We ran LAK ΔSCF on r2SCAN geometries on a Ga atom (with a share of the trapped electrons; neighbours O at 1.87, 1.87 and 1.98 Å; nearest metal In at 2.60 Å; 1.51 Å from the defect) at an O vacancy holding one H (charge -1; as H on metal; the missing O was bonded to 2 In and 1 Ga; nearest metals Ga at 1.5 Å, In at 1.8 Å, In at 2.3 Å, Zn at 3.1 Å and Zn at 3.2 Å) in amorphous InGaZnO4 (cooled at 3 K/ps) (remark: not checked against measurements; a learned potential made the glass; it may ionize in a larger cell; metals trap two of the electrons, and in HSE06 such forms are almost never as stable as charge +1; without the cell's charged background, about 0.2 eV higher per unit of positive charge) and found that its core-level Ga 2p binding-energy shift (relative to its element's mean in the defect-free film) is -0.59 eV.